First-principles data

tetragonal Ba2PrUO6 [I4/m, no. 87] by hybrid DFT (HSE06) (remark: 4f levels left out) => calculated band gap 3.9 eV
trigonal SrInAlF6 [P312, no. 149] by hybrid DFT (HSE06) => calculated band gap 5.1 eV